Calculated properties

crystal, system, theory, remark, bond dissociation energy at 0 K [eV]
OsF5 → OsF4 + F (gas phase), -, CCSD(T)//ωB97X-D3(BJ), not checked against measurements; a ground state's spin is unsure, 3.00
gas-phase dissociation InMe2(OAc) → InMe2 + OAc, -, CCSD(T)//ωB97X-D3(BJ), not checked against measurements, 4.71
gas-phase dissociation CoFCl(tmeda) → CoFCl + tmeda, tmeda: tetramethylethylenediamine, r²SCAN-D4//ωB97X-D3(BJ), not checked against measurements, 2.35
loss of CO from LaCl3(CO) to give LaCl3 in the gas phase, -, PBE0-D3(BJ)//ωB97X-D3(BJ), not checked against measurements, 0.48
the gas-phase dissociation Cr(CO)4(N2) → Cr(CO)3(N2) + CO, -, B2GP-PLYP-D3(BJ)//ωB97X-D3(BJ), not checked against measurements, 1.79
gas-phase dissociation TiCl3(Me-amd) → TiCl2(Me-amd) + Cl, "Me-amd: N,N'-dimethylacetamidinato", PBE0-D3(BJ)//ωB97X-D3(BJ), not checked against measurements, 3.32
gas-phase dissociation YCl2(OSiMe3) → YCl2 + OSiMe3, -, CCSD(T)//ωB97X-D3(BJ), not checked against measurements, 5.96
gas-phase dissociation PtHMe(cod) → PtMe(cod) + H, "cod: 1,5-cyclooctadiene", r²SCAN-D4//ωB97X-D3(BJ), not checked against measurements, 3.45
gas-phase dissociation IrCp(NCMe) → IrCp + MeCN, NCMe: acetonitrile, ωB97M-V//ωB97X-D3(BJ), not checked against measurements, 2.91
gas-phase Pt(OH)(Me-amd) → Pt(OH) + Me-amd, "Me-amd: N,N'-dimethylacetamidinato", r²SCAN-D4//ωB97X-D3(BJ), not checked against measurements, 3.83
gas-phase dissociation SiCl3(StBu) → SiCl3 + StBu, -, CCSD(T)//ωB97X-D3(BJ), not checked against measurements, 3.78
the gas-phase dissociation TeCl(NHtBu) → Te(NHtBu) + Cl, -, PBE0-D3(BJ)//ωB97X-D3(BJ), not checked against measurements, 2.78